First-principles data

ScSe₃Y₂ (#71) was studied in DFT-r2SCAN, where its Sc–Se nearest-neighbor distance equals 2.76 angstrom and its Y–Se nearest-neighbor distance equals 2.84 angstrom.

Ga₂NbV₃ (#12) was studied in DFT-r2SCAN, where its d_NN(V–V) equals 2.52 angstrom, its V–Ga nearest-neighbor distance equals 2.57 angstrom and its Nb–V nearest-neighbor distance equals 2.63 angstrom.

BiCsEu (#129) was studied in r2SCAN+rVV10, where its Bader partial charge averaged over Cs sites equals 0.68 e, its Bader partial charge averaged over Eu sites equals 1.19 e and its Bader partial charge averaged over Bi sites equals -1.86 e.

C₂H₁₈F₆N₈O₂Si (#2) was studied in r2SCAN+rVV10, where its shear modulus μ equals 6.1 GPa, its Young's modulus equals 16.9 GPa, its Poisson's ratio equals 0.38, its ρ_calc equals 1.79 g/cc, its bulk modulus of elasticity equals 20.3 GPa and its A_U equals 7.2.